Relaxed structures from a DFT study of Sn on Si's site at the Frank partial of vacancy type in Si (Fd-3m)

They can include metastable forms and reference structures, such as a clean host or a free molecule. Learned potentials proposed many of the starting structures, and made any amorphous part.

The defect in the dipole's cell (Si615Sn, charge +2), relaxed in r2SCAN:
616
Lattice="21.269 -20.057 -2.2998 19.0102 20.057 1.6686 0 0 15.3992" pbc="T T T"
Si 31.865 -7.054 -0.555
Si 34.044 -6.056 -0.585
Si 34.059 -3.665 -0.606
Si 29.579 -3.167 -0.602
Si 36.289 -2.79 -0.621
Si 23.005 -13.382 -0.361
Si 23.033 -11.031 -0.365
Si 29.718 -10.592 -0.447
Si 25.26 -10.158 -0.395
Si 25.289 -7.801 -0.393
Si 20.739 -7.299 -0.357
Si 27.477 -6.799 -0.434
Si 20.727 -4.992 -0.352
Si 27.5 -4.425 -0.416
Si 22.928 -4.214 -0.361
Si 18.589 -1.136 -0.363
Si 18.467 -17.276 -0.328
Si 20.734 -16.522 -0.342
Si 20.751 -14.171 -0.34
Si 16.193 -13.323 -0.303
Si 16.203 -10.961 -0.295
Si 18.486 -10.343 -0.329
Si 18.498 -8.023 -0.336
Si 14.02 -6.883 -0.294
Si 14.032 -4.549 -0.332
Si 16.339 -4.173 -0.345
Si 22.75 -1.935 -0.29
Si 11.762 -9.717 -0.196
Si 11.728 -7.327 -0.164
Si 24.858 -1.11 -0.216
Si 7.357 -6.05 -0.085
Si 24.837 1.157 -0.121
Si 7.39 -3.633 -0.044
Si 9.659 -2.887 -0.048
Si 2.826 -0.379 0.04
Si 27.116 1.392 0.045
Si 7.314 0.446 0.125
Si 9.55 -0.347 0.24
Si 30.731 0.358 1.075
Si 32.971 -0.429 1.194
Si 30.737 -3.896 1.325
Si 32.915 -2.868 1.307
Si 13.171 -1.368 1.276
Si 39.711 -0.379 1.304
Si 37.463 0.397 1.281
Si 30.725 -6.324 1.373
Si 15.449 -1.14 1.437
Si 30.616 2.915 1.407
Si 32.893 3.656 1.363
Si 32.927 6.075 1.408
Si 26.375 -13.251 1.536
Si 26.402 -10.875 1.525
Si 28.58 -9.876 1.484
Si 28.617 -7.486 1.48
Si 24.124 -7.137 1.539
Si 26.307 -3.859 1.532
Si 15.426 1.128 1.532
Si 28.546 7.377 1.503
Si 28.515 9.759 1.526
Si 21.877 -17.284 1.579
Si 24.132 -16.485 1.57
Si 17.325 -14.125 1.614
Si 24.149 -14.122 1.56
Si 19.603 -13.423 1.589
Si 19.627 -11.084 1.591
Si 21.881 -10.316 1.564
Si 15.112 -10.099 1.638
Si 21.898 -7.984 1.564
Si 15.105 -7.754 1.625
Si 17.397 -7.246 1.592
Si 17.414 -4.947 1.581
Si 24.119 -4.81 1.556
Si 19.634 -4.229 1.576
Si 12.964 -3.658 1.591
Si 19.601 -1.923 1.57
Si 21.744 -1.148 1.631
Si 17.535 1.952 1.607
Si 26.257 6.913 1.621
Si 24.08 10.984 1.617
Si 24.093 13.345 1.625
Si 12.835 -10.648 1.712
Si 26.065 -1.57 1.713
Si 21.694 1.154 1.681
Si 17.354 4.232 1.679
Si 23.919 4.196 1.676
Si 12.773 4.422 1.737
Si 26.216 4.58 1.676
Si 19.553 5.011 1.671
Si 19.545 7.318 1.677
Si 14.992 7.81 1.713
Si 21.783 8.045 1.657
Si 15.026 10.17 1.715
Si 21.798 10.363 1.65
Si 17.252 11.047 1.685
Si 17.283 13.399 1.682
Si 19.537 14.191 1.661
Si 19.567 16.54 1.668
Si 21.839 17.295 1.66
Si 8.41 -6.989 1.826
Si 10.658 -6.37 1.786
Si 10.659 -3.95 1.835
Si 23.838 1.922 1.783
Si 12.805 6.801 1.754
Si 10.569 10.598 1.768
Si 3.978 -3.548 1.909
Si 6.248 -2.798 1.897
Si 4.002 2.804 1.942
Si 10.692 3.15 1.93
Si 6.235 3.666 1.933
Si 6.245 6.06 1.908
Si 8.422 7.06 1.875
Si 6.201 -0.385 2.025
Si 27.68 0.136 2.027
Si 3.963 0.412 1.977
Si 10.565 0.685 2.22
Si 29.718 -0.672 2.948
Si 12.602 -0.118 3.145
Si 34.083 0.404 3.144
Si 34.051 -3.651 3.236
Si 29.591 -3.14 3.238
Si 36.285 -2.787 3.227
Si 36.323 -0.394 3.193
Si 31.867 -7.054 3.296
Si 34.042 -6.047 3.261
Si 34.036 2.82 3.271
Si 36.309 3.568 3.261
Si 31.871 7.019 3.349
Si 29.719 -10.591 3.403
Si 27.48 -6.791 3.415
Si 27.509 -4.412 3.432
Si 16.444 -1.902 3.382
Si 29.621 3.975 3.357
Si 29.623 6.398 3.39
Si 18.447 -17.276 3.511
Si 20.721 -16.522 3.503
Si 20.749 -14.172 3.509
Si 23.004 -13.382 3.488
Si 16.19 -13.324 3.547
Si 23.032 -11.03 3.484
Si 18.484 -10.343 3.521
Si 25.26 -10.156 3.455
Si 18.497 -8.024 3.514
Si 25.291 -7.797 3.456
Si 20.737 -7.3 3.493
Si 20.725 -4.993 3.498
Si 14.031 -4.55 3.518
Si 16.338 -4.174 3.505
Si 22.926 -4.215 3.49
Si 18.588 -1.137 3.486
Si 18.538 1.164 3.536
Si 14.219 1.584 3.452
Si 25.172 7.779 3.55
Si 25.168 10.124 3.536
Si 27.442 10.682 3.466
Si 16.201 -10.962 3.555
Si 14.019 -6.885 3.555
Si 22.748 -1.936 3.56
Si 24.856 -1.111 3.633
Si 20.682 1.94 3.597
Si 27.313 3.68 3.586
Si 13.973 3.872 3.638
Si 20.637 4.247 3.597
Si 16.159 4.825 3.613
Si 22.851 4.969 3.597
Si 16.159 7.152 3.631
Si 22.882 7.268 3.58
Si 18.384 8.002 3.606
Si 18.403 10.334 3.606
Si 13.886 10.885 3.647
Si 20.656 11.105 3.579
Si 13.915 13.261 3.637
Si 20.683 13.443 3.582
Si 16.139 14.138 3.611
Si 22.959 14.146 3.557
Si 16.162 16.501 3.604
Si 18.419 17.302 3.596
Si 11.761 -9.718 3.654
Si 11.726 -7.328 3.686
Si 24.832 1.156 3.729
Si 11.669 7.494 3.691
Si 11.707 9.884 3.687
Si 7.356 -6.045 3.764
Si 7.389 -3.63 3.805
Si 9.66 -2.886 3.802
Si 9.55 3.897 3.848
Si 9.563 6.328 3.799
Si 2.827 -0.378 3.891
Si 0.578 0.396 3.868
Si 27.11 1.388 3.896
Si 7.37 2.88 3.86
Si 7.314 0.445 3.975
Si 9.551 -0.347 4.09
Si 30.732 0.362 4.928
Si 32.97 -0.429 5.045
Si 13.171 -1.368 5.125
Si 37.459 0.397 5.13
Si 30.724 -6.32 5.219
Si 30.737 -3.887 5.169
Si 32.917 -2.866 5.158
Si 39.709 -0.377 5.153
Si 30.622 2.907 5.221
Si 32.893 3.653 5.215
Si 28.58 -9.875 5.332
Si 28.617 -7.484 5.328
Si 15.449 -1.14 5.287
Si 32.925 6.073 5.257
Si 28.552 7.356 5.336
Si 21.877 -17.284 5.421
Si 24.132 -16.485 5.415
Si 24.149 -14.122 5.409
Si 19.602 -13.424 5.438
Si 26.376 -13.251 5.385
Si 19.627 -11.085 5.44
Si 26.402 -10.875 5.374
Si 21.881 -10.316 5.414
Si 21.898 -7.984 5.413
Si 17.396 -7.246 5.441
Si 24.124 -7.137 5.388
Si 17.414 -4.947 5.43
Si 24.12 -4.81 5.405
Si 19.633 -4.229 5.426
Si 26.308 -3.858 5.38
Si 12.964 -3.658 5.44
Si 19.6 -1.923 5.42
Si 15.426 1.127 5.382
Si 28.519 9.746 5.368
Si 17.325 -14.125 5.463
Si 15.111 -10.099 5.488
Si 15.105 -7.754 5.475
Si 21.743 -1.148 5.48
Si 21.693 1.154 5.532
Si 17.534 1.952 5.457
Si 17.348 4.231 5.529
Si 23.938 4.193 5.515
Si 26.245 4.571 5.506
Si 19.544 5.012 5.521
Si 26.261 6.907 5.467
Si 19.543 7.318 5.526
Si 21.781 8.048 5.506
Si 21.796 10.366 5.5
Si 17.253 11.047 5.536
Si 24.078 10.986 5.466
Si 24.093 13.347 5.474
Si 17.284 13.399 5.532
Si 19.538 14.191 5.512
Si 19.567 16.541 5.518
Si 21.84 17.295 5.51
Si 12.835 -10.649 5.561
Si 10.658 -6.371 5.636
Si 26.062 -1.571 5.563
Si 23.837 1.921 5.634
Si 12.774 4.421 5.588
Si 12.805 6.8 5.603
Si 14.993 7.809 5.564
Si 15.027 10.168 5.566
Si 10.57 10.598 5.618
Si 8.409 -6.989 5.671
Si 10.659 -3.95 5.685
Si 6.248 -2.798 5.748
Si 8.423 7.061 5.725
Si 3.978 -3.548 5.76
Si 3.964 0.412 5.827
Si 4.006 2.804 5.792
Si 10.693 3.149 5.78
Si 6.238 3.666 5.783
Si 6.246 6.06 5.758
Si 6.202 -0.386 5.875
Si 27.679 0.132 5.875
Si 10.565 0.685 6.07
Si 29.717 -0.675 6.796
Si 36.323 -0.394 7.044
Si 12.602 -0.118 6.995
Si 34.082 0.404 6.996
Si 31.868 -7.057 7.139
Si 34.042 -6.048 7.11
Si 34.052 -3.652 7.086
Si 29.592 -3.143 7.088
Si 36.286 -2.788 7.078
Si 34.036 2.819 7.125
Si 36.309 3.567 7.111
Si 16.444 -1.902 7.232
Si 29.62 3.973 7.167
Si 29.622 6.397 7.233
Si 31.87 7.017 7.197
Si 20.733 -16.521 7.347
Si 23.006 -13.381 7.337
Si 23.034 -11.029 7.333
Si 29.718 -10.592 7.251
Si 25.261 -10.156 7.304
Si 25.292 -7.797 7.305
Si 20.738 -7.3 7.342
Si 27.481 -6.791 7.265
Si 20.726 -4.993 7.347
Si 27.509 -4.412 7.28
Si 22.926 -4.215 7.339
Si 18.588 -1.137 7.336
Si 14.219 1.584 7.303
Si 27.442 10.682 7.305
Si 18.466 -17.276 7.351
Si 20.751 -14.171 7.357
Si 16.192 -13.324 7.396
Si 16.202 -10.961 7.405
Si 18.485 -10.343 7.37
Si 18.497 -8.024 7.363
Si 14.019 -6.884 7.404
Si 14.032 -4.549 7.367
Si 16.338 -4.174 7.355
Si 22.745 -1.936 7.409
Si 18.538 1.165 7.386
Si 20.681 1.94 7.448
Si 27.314 3.677 7.431
Si 20.637 4.247 7.439
Si 22.852 4.969 7.431
Si 22.882 7.268 7.426
Si 25.172 7.778 7.394
Si 25.168 10.123 7.382
Si 20.656 11.105 7.43
Si 20.683 13.443 7.432
Si 22.96 14.146 7.407
Si 18.417 17.303 7.445
Si 11.761 -9.718 7.504
Si 11.727 -7.328 7.536
Si 24.853 -1.111 7.483
Si 13.973 3.871 7.49
Si 16.159 4.824 7.465
Si 16.16 7.151 7.481
Si 11.669 7.492 7.54
Si 18.384 8.001 7.456
Si 11.709 9.882 7.535
Si 18.403 10.333 7.456
Si 13.885 10.888 7.494
Si 13.913 13.265 7.483
Si 16.139 14.139 7.46
Si 16.16 16.503 7.452
Si 7.357 -6.05 7.614
Si 24.833 1.156 7.58
Si 9.563 6.328 7.649
Si 7.39 -3.633 7.656
Si 9.66 -2.887 7.652
Si 2.827 -0.379 7.74
Si 0.578 0.396 7.716
Si 27.113 1.384 7.745
Si 7.37 2.88 7.711
Si 9.55 3.897 7.699
Si 7.315 0.445 7.825
Si 9.551 -0.348 7.94
Si 30.725 0.354 8.778
Si 32.968 -0.431 8.895
Si 30.742 -3.905 9.011
Si 32.917 -2.871 9.009
Si 13.171 -1.369 8.976
Si 39.712 -0.379 9.002
Si 37.463 0.397 8.978
Si 30.614 2.914 9.037
Si 30.728 -6.331 9.064
Si 15.449 -1.14 9.137
Si 32.892 3.654 9.068
Si 32.926 6.073 9.105
Si 26.375 -13.252 9.235
Si 26.401 -10.876 9.224
Si 28.58 -9.877 9.181
Si 28.617 -7.488 9.177
Si 24.125 -7.137 9.238
Si 26.307 -3.86 9.229
Si 15.426 1.127 9.232
Si 28.546 7.376 9.171
Si 28.514 9.758 9.209
Si 21.873 -17.285 9.274
Si 24.129 -16.486 9.267
Si 17.33 -14.123 9.311
Si 24.148 -14.123 9.259
Si 19.606 -13.422 9.287
Si 19.63 -11.083 9.289
Si 21.883 -10.315 9.263
Si 15.114 -10.097 9.337
Si 21.899 -7.983 9.262
Si 15.106 -7.752 9.324
Si 17.398 -7.245 9.291
Si 17.415 -4.946 9.28
Si 24.119 -4.811 9.253
Si 19.635 -4.228 9.276
Si 12.964 -3.659 9.291
Si 19.6 -1.922 9.27
Si 21.743 -1.147 9.331
Si 17.534 1.952 9.307
Si 26.219 4.576 9.339
Si 26.258 6.91 9.313
Si 21.798 10.363 9.349
Si 24.08 10.984 9.315
Si 24.093 13.345 9.324
Si 12.837 -10.649 9.411
Si 26.056 -1.573 9.412
Si 21.694 1.154 9.381
Si 17.354 4.231 9.38
Si 23.92 4.196 9.354
Si 12.773 4.421 9.438
Si 19.553 5.011 9.371
Si 19.545 7.318 9.376
Si 14.993 7.809 9.413
Si 21.783 8.045 9.356
Si 15.027 10.168 9.414
Si 17.252 11.047 9.385
Si 17.283 13.399 9.381
Si 19.538 14.191 9.361
Si 19.567 16.541 9.367
Si 21.84 17.295 9.359
Si 8.411 -6.993 9.523
Si 10.658 -6.371 9.486
Si 10.659 -3.951 9.535
Si 23.838 1.923 9.484
Si 12.805 6.8 9.454
Si 10.57 10.596 9.464
Si 3.978 -3.549 9.609
Si 6.248 -2.8 9.597
Si 4.002 2.804 9.641
Si 10.693 3.149 9.63
Si 6.236 3.666 9.632
Si 6.245 6.06 9.607
Si 8.422 7.06 9.574
Si 6.201 -0.386 9.725
Si 27.676 0.124 9.726
Si 3.963 0.412 9.676
Si 10.565 0.685 9.92
Si 29.703 -0.738 10.618
Si 12.602 -0.118 10.845
Si 34.088 0.399 10.844
Si 34.059 -3.666 10.93
Si 29.588 -3.18 10.925
Si 36.289 -2.791 10.926
Si 36.327 -0.397 10.891
Si 36.336 3.568 10.947
Si 29.551 4.04 10.91
Si 31.866 -7.055 10.993
Si 34.044 -6.057 10.957
Si 34.076 2.819 10.957
Si 31.873 7.017 11.046
Si 29.718 -10.592 11.101
Si 27.478 -6.8 11.114
Si 27.502 -4.426 11.129
Si 16.445 -1.902 11.082
Si 29.613 6.43 11.064
Si 18.454 -17.277 11.21
Si 20.725 -16.523 11.202
Si 20.749 -14.172 11.208
Si 23.004 -13.383 11.187
Si 16.208 -13.304 11.246
Si 23.032 -11.031 11.184
Si 18.494 -10.334 11.22
Si 25.259 -10.159 11.154
Si 18.503 -8.017 11.213
Si 25.289 -7.801 11.155
Si 20.742 -7.295 11.192
Si 20.729 -4.989 11.197
Si 14.032 -4.55 11.218
Si 16.338 -4.174 11.205
Si 22.929 -4.212 11.189
Si 18.589 -1.137 11.186
Si 18.539 1.165 11.236
Si 14.219 1.584 11.152
Si 25.174 7.778 11.244
Si 25.169 10.122 11.233
Si 27.444 10.676 11.159
Si 16.214 -10.947 11.254
Si 14.019 -6.885 11.255
Si 22.748 -1.933 11.26
Si 24.856 -1.107 11.335
Si 20.682 1.941 11.297
Si 27.281 3.687 11.257
Si 13.974 3.872 11.339
Si 20.644 4.247 11.293
Si 16.161 4.825 11.314
Si 22.862 4.968 11.288
Si 16.16 7.152 11.331
Si 22.883 7.267 11.278
Si 18.385 8.001 11.306
Si 18.404 10.333 11.305
Si 13.886 10.885 11.343
Si 20.657 11.104 11.279
Si 13.915 13.26 11.33
Si 20.683 13.442 11.281
Si 16.139 14.138 11.309
Si 22.96 14.145 11.257
Si 16.162 16.501 11.301
Si 18.419 17.302 11.294
Si 11.762 -9.719 11.353
Si 11.727 -7.329 11.385
Si 24.841 1.16 11.427
Si 11.669 7.493 11.39
Si 11.707 9.884 11.385
Si 7.358 -6.051 11.464
Si 7.39 -3.633 11.505
Si 9.66 -2.887 11.501
Si 9.549 3.897 11.548
Si 9.562 6.328 11.499
Si 2.827 -0.379 11.59
Si 0.578 0.396 11.566
Si 27.123 1.391 11.591
Si 7.369 2.88 11.56
Si 7.314 0.445 11.675
Si 9.55 -0.347 11.79
Si 30.738 0.169 12.611
Si 33.001 -0.478 12.742
Si 13.171 -1.369 12.826
Si 37.461 0.395 12.829
Si 30.725 -6.323 12.919
Si 30.736 -3.893 12.871
Si 32.935 -2.899 12.859
Si 39.711 -0.379 12.852
Sn 30.596 2.846 12.936
Si 33.037 3.693 12.915
Si 28.58 -9.877 13.032
Si 28.617 -7.488 13.028
Si 15.449 -1.14 12.987
Si 32.95 6.096 12.956
Si 28.55 7.357 13.036
Si 21.873 -17.285 13.125
Si 24.129 -16.486 13.117
Si 24.148 -14.123 13.109
Si 19.606 -13.422 13.139
Si 26.375 -13.252 13.085
Si 19.63 -11.083 13.141
Si 26.401 -10.876 13.074
Si 21.883 -10.315 13.114
Si 21.899 -7.983 13.113
Si 17.399 -7.244 13.141
Si 24.125 -7.137 13.088
Si 17.416 -4.945 13.13
Si 24.122 -4.809 13.104
Si 19.636 -4.228 13.126
Si 26.31 -3.858 13.08
Si 12.964 -3.659 13.14
Si 19.601 -1.921 13.12
Si 15.426 1.127 13.082
Si 28.519 9.746 13.067
Si 17.33 -14.124 13.164
Si 15.115 -10.095 13.187
Si 15.107 -7.751 13.175
Si 21.745 -1.146 13.182
Si 21.698 1.156 13.23
Si 17.534 1.952 13.157
Si 17.354 4.231 13.229
Si 23.941 4.195 13.213
Si 26.246 4.577 13.203
Si 19.553 5.011 13.221
Si 26.258 6.912 13.166
Si 19.545 7.318 13.226
Si 21.784 8.045 13.206
Si 21.798 10.363 13.199
Si 17.253 11.046 13.235
Si 24.08 10.984 13.165
Si 24.093 13.345 13.174
Si 17.283 13.398 13.231
Si 19.538 14.19 13.211
Si 19.567 16.54 13.217
Si 21.84 17.295 13.209
Si 12.839 -10.647 13.26
Si 10.658 -6.371 13.335
Si 26.067 -1.568 13.262
Si 23.842 1.923 13.332
Si 12.773 4.422 13.288
Si 12.805 6.801 13.303
Si 14.993 7.81 13.263
Si 15.026 10.169 13.264
Si 10.569 10.598 13.316
Si 8.411 -6.994 13.373
Si 10.659 -3.951 13.384
Si 6.248 -2.799 13.447
Si 8.422 7.06 13.424
Si 3.978 -3.549 13.459
Si 3.963 0.412 13.526
Si 4.002 2.804 13.491
Si 10.692 3.15 13.48
Si 6.235 3.666 13.482
Si 6.245 6.06 13.457
Si 6.201 -0.386 13.575
Si 27.686 0.136 13.576
Si 10.564 0.685 13.769
Si 29.702 -0.721 14.514
Si 36.326 -0.397 14.744
Si 12.601 -0.118 14.694
Si 34.087 0.399 14.693
Si 34.079 2.818 14.839
Si 36.337 3.567 14.825
Si 16.445 -1.901 14.932
Si 31.875 7.02 14.899
Si 14.219 1.584 15.002
Si 29.55 4.048 15.022
Si 29.614 6.438 14.96
Si 27.445 10.675 15.01
Si 18.54 1.165 15.085
Si 20.684 1.941 15.146
Si 20.645 4.247 15.142
Si 22.863 4.968 15.138
Si 22.883 7.267 15.128
Si 25.173 7.778 15.097
Si 25.17 10.123 15.083
Si 20.657 11.104 15.129
Si 20.683 13.442 15.131
Si 22.96 14.145 15.107
Si 18.418 17.302 15.145
Si 27.268 3.693 15.161
Si 13.974 3.872 15.189
Si 16.161 4.825 15.163
Si 16.16 7.152 15.181
Si 11.668 7.494 15.24
Si 18.385 8.001 15.155
Si 11.707 9.884 15.236
Si 18.404 10.333 15.155
Si 13.885 10.886 15.194
Si 13.913 13.263 15.184
Si 16.139 14.138 15.159
Si 16.162 16.501 15.152
Si 9.562 6.329 15.349
Si 0.578 0.396 15.417
Si 7.369 2.88 15.41
Si 9.549 3.898 15.398
